Calculated properties

According to r²SCAN shifted to the HSE06 gap, F7 Rh1 Y1 (#14) has a refractive index in the long-wavelength limit of 1.69, an ion-clamped dielectric constant of 2.86, a refractive index at 589 nm of 1.84, a zero-frequency electronic birefringence Δn(0) of 0.096, a refractive-index anisotropy at 589 nm of 0.266 and an absorption threshold for vertical transitions at α = 1 μm⁻¹ of 2.35 eV.

At the r²SCAN+U shifted to the HSE06 gap level, Cr1 F4 Mn1 (#14) shows a refractive index in the long-wavelength limit of 1.52, an ion-clamped dielectric constant of 2.32, a refractive index at 589 nm of 1.54, a zero-frequency electronic birefringence Δn(0) of 0.013, a refractive-index anisotropy at 589 nm of 0.015 and a ν$_d$ of 54.

According to r²SCAN+rVV10 shifted to the HSE06 gap, Ag2 Cs1 P1 S4 (#23) has a refractive index in the long-wavelength limit of 2.24, an ion-clamped dielectric constant of 5.02, a refractive index at 589 nm of 2.34, a zero-frequency electronic birefringence Δn(0) of 0.099, a refractive-index anisotropy at 589 nm of 0.104 and an absorption threshold for vertical transitions at α = 1 μm⁻¹ of 3.48 eV.

According to r²SCAN shifted to the HSE06 gap, Ag1 Cs1 O8 Tc2 (#12) has a refractive index in the long-wavelength limit of 2.02, an ion-clamped dielectric constant of 4.06, a refractive index at 589 nm of 2.10, a zero-frequency electronic birefringence Δn(0) of 0.112, a refractive-index anisotropy at 589 nm of 0.162 and a ν$_d$ of 15.

According to r²SCAN shifted to the HSE06 gap, Li3 N3 Nb1 Sr1 (#148) has a refractive index in the long-wavelength limit of 2.35, an ion-clamped dielectric constant of 5.53, a refractive index at 589 nm of 2.50, a zero-frequency electronic birefringence Δn(0) of 0.003, a refractive-index anisotropy at 589 nm of 0.054 and a ν$_d$ of 11.

At the r²SCAN shifted to the HSE06 gap level, Ba4Pd2PtO10 (P21/c) shows a refractive index in the long-wavelength limit of 2.40, an ion-clamped dielectric constant of 5.77, a refractive index at 589 nm of 2.65, a zero-frequency electronic birefringence Δn(0) of 0.073, a refractive-index anisotropy at 589 nm of 0.200 and an absorption threshold for vertical transitions at α = 1 μm⁻¹ of 2.35 eV.

According to r²SCAN+rVV10 shifted to the HSE06 gap, C$_2$H$_6$Ag$_2$N$_{12}$ (#15) has a refractive index in the long-wavelength limit of 2.07, an ion-clamped dielectric constant of 4.28, a refractive index at 589 nm of 2.61, a zero-frequency electronic birefringence Δn(0) of 0.511, a refractive-index anisotropy at 589 nm of 1.438 and an absorption threshold for vertical transitions at α = 1 μm⁻¹ of 2.06 eV.

At the r²SCAN shifted to the HSE06 gap level, As1 H1 Sr1 (#11) shows a refractive index in the long-wavelength limit of 2.49, an ion-clamped dielectric constant of 6.21, a refractive index at 589 nm of 2.90, a zero-frequency electronic birefringence Δn(0) of 0.065, a refractive-index anisotropy at 589 nm of 0.190 and an absorption threshold for vertical transitions at α = 1 μm⁻¹ of 2.25 eV.

According to r²SCAN shifted to the HSE06 gap + SOC, Bi1 In1 Se5 Sn2 (#36) has a refractive index in the long-wavelength limit of 3.79, an ion-clamped dielectric constant of 14.4, a refractive index at 589 nm of 4.60, a zero-frequency electronic birefringence Δn(0) of 0.447, a refractive-index anisotropy at 589 nm of 0.504 and an absorption threshold for vertical transitions at α = 1 μm⁻¹ of 1.12 eV.

According to r²SCAN shifted to the HSE06 gap + SOC, K2 O8 Pb1 S2 (#166) has a refractive index in the long-wavelength limit of 1.73, an ion-clamped dielectric constant of 2.98, a refractive index at 589 nm of 1.75, a zero-frequency electronic birefringence Δn(0) of 0.002, a refractive-index anisotropy at 589 nm of 0.004 and a ν$_d$ of 47. Experimentally, K2 O8 Pb1 S2 (R-3m) has a refractive index of 1.712 (palmierite, at 589 nm).

According to r²SCAN+rVV10 shifted to the HSE06 gap, Ag1 Ba4 Ga1 S6 (#14) has a refractive index in the long-wavelength limit of 2.26, an ion-clamped dielectric constant of 5.12, a refractive index at 589 nm of 2.37, a zero-frequency electronic birefringence Δn(0) of 0.044, a refractive-index anisotropy at 589 nm of 0.060 and a ν$_d$ of 15.

At the r²SCAN shifted to the HSE06 gap level, Ca2 F8 Sr1 Zn1 (#10) shows a refractive index in the long-wavelength limit of 1.48, an ion-clamped dielectric constant of 2.20, a refractive index at 589 nm of 1.49, a zero-frequency electronic birefringence Δn(0) of 0.011, a refractive-index anisotropy at 589 nm of 0.012 and a ν$_d$ of 98.

At the r²SCAN shifted to the HSE06 gap level, Ba2 Mg1 O3 (#15) shows a refractive index in the long-wavelength limit of 1.88, an ion-clamped dielectric constant of 3.53, a refractive index at 589 nm of 1.91, a zero-frequency electronic birefringence Δn(0) of 0.014, a refractive-index anisotropy at 589 nm of 0.015 and a ν$_d$ of 36.

According to r²SCAN+U shifted to the HSE06 gap, Mo2 O8 U1 (#50) has a refractive index in the long-wavelength limit of 2.76, an ion-clamped dielectric constant of 7.62, a refractive index at 589 nm of 1.99, a zero-frequency electronic birefringence Δn(0) of 0.814, a refractive-index anisotropy at 589 nm of 2.063 and an absorption threshold for vertical transitions at α = 1 μm⁻¹ of 1.36 eV.

At the r²SCAN shifted to the HSE06 gap level, Ge2 K3 Mg2 Rb1 (#6) shows a refractive index in the long-wavelength limit of 3.32, an ion-clamped dielectric constant of 11.0, a refractive index at 589 nm of 3.64, a zero-frequency electronic birefringence Δn(0) of 0.557, a refractive-index anisotropy at 589 nm of 1.490 and an absorption threshold for vertical transitions at α = 1 μm⁻¹ of 0.73 eV.

According to r²SCAN+U shifted to the HSE06 gap, F6 Fe1 K2 Tl1 (#14) has a refractive index in the long-wavelength limit of 1.58, an ion-clamped dielectric constant of 2.51, a refractive index at 589 nm of 1.61, a zero-frequency electronic birefringence Δn(0) of 0.006, a refractive-index anisotropy at 589 nm of 0.007 and a ν$_d$ of 33.

At the r²SCAN+rVV10 shifted to the HSE06 gap level, Cl4 Ga1 K1 (#62) shows a refractive index in the long-wavelength limit of 1.64, an ion-clamped dielectric constant of 2.70, a refractive index at 589 nm of 1.66, a zero-frequency electronic birefringence Δn(0) of 0.010, a refractive-index anisotropy at 589 nm of 0.010 and a ν$_d$ of 46.

According to r²SCAN+rVV10 shifted to the HSE06 gap, Br3 Cs2 K5 O2 (#139) has a refractive index in the long-wavelength limit of 1.67, an ion-clamped dielectric constant of 2.77, a refractive index at 589 nm of 1.72, a zero-frequency electronic birefringence Δn(0) of 0.073, a refractive-index anisotropy at 589 nm of 0.103 and an absorption threshold for vertical transitions at α = 1 μm⁻¹ of 2.50 eV.

At the r²SCAN+U shifted to the HSE06 gap level, Ga5 La3 Mn1 O14 (#150) shows a refractive index in the long-wavelength limit of 1.96, an ion-clamped dielectric constant of 3.82, a refractive index at 589 nm of 2.00, a zero-frequency electronic birefringence Δn(0) of 0.037, a refractive-index anisotropy at 589 nm of 0.043 and a ν$_d$ of 30.

According to r²SCAN+rVV10 shifted to the HSE06 gap, Pb3Te2Cl2 (C2/m) has a refractive index in the long-wavelength limit of 3.09, an ion-clamped dielectric constant of 9.55, a refractive index at 589 nm of 4.12, a zero-frequency electronic birefringence Δn(0) of 0.708, a refractive-index anisotropy at 589 nm of 2.072 and an absorption threshold for vertical transitions at α = 1 μm⁻¹ of 1.81 eV.

According to r²SCAN+rVV10 shifted to the HSE06 gap, As2 Ba6 P1 Sb1 (#14) has a refractive index in the long-wavelength limit of 2.76, an ion-clamped dielectric constant of 7.59, a refractive index at 589 nm of 3.64, a zero-frequency electronic birefringence Δn(0) of 0.080, a refractive-index anisotropy at 589 nm of 0.334 and an absorption threshold for vertical transitions at α = 1 μm⁻¹ of 1.65 eV.

According to r²SCAN+U shifted to the HSE06 gap, B4 Mg3 O16 V5 (#1) has a refractive index in the long-wavelength limit of 2.12, an ion-clamped dielectric constant of 4.48, a refractive index at 589 nm of 1.79, a zero-frequency electronic birefringence Δn(0) of 0.471, a refractive-index anisotropy at 589 nm of 0.629 and an absorption threshold for vertical transitions at α = 1 μm⁻¹ of 1.38 eV.

At the r²SCAN+rVV10 shifted to the HSE06 gap level, Bi2 O1 S2 (#12) shows a refractive index in the long-wavelength limit of 2.95, an ion-clamped dielectric constant of 8.71, a refractive index at 589 nm of 3.37, a zero-frequency electronic birefringence Δn(0) of 0.172, a refractive-index anisotropy at 589 nm of 0.270 and an absorption threshold for vertical transitions at α = 1 μm⁻¹ of 2.17 eV.

According to r²SCAN+rVV10 shifted to the HSE06 gap, Ba3 Sb2 Se7 (#15) has a refractive index in the long-wavelength limit of 2.60, an ion-clamped dielectric constant of 6.76, a refractive index at 589 nm of 3.21, a zero-frequency electronic birefringence Δn(0) of 0.116, a refractive-index anisotropy at 589 nm of 0.485 and an absorption threshold for vertical transitions at α = 1 μm⁻¹ of 2.05 eV.